{"formula": "α-quartz SiO2(0001) with a silanol number of 9.7 OH/nm² (all geminal)", "case": "etch step (*O)SiCl3 + HCl(g) + H2O(g) → *OH + H2O(g) + SiCl4(g) (HCl breaking the last Si-O back bond, with H2O as the proton's relay; once the site has reacted with 1 HCl), simulation cell of 1.44 nm²", "xc": "HSE06-D3(BJ)//r2SCAN+rVV10", "remark": "not checked against measurements; a lower adsorbed state, with the proton already passed, may exist", "simultaneous adsorption energy of both reactant molecules (below zero when bound) [eV]": -0.95}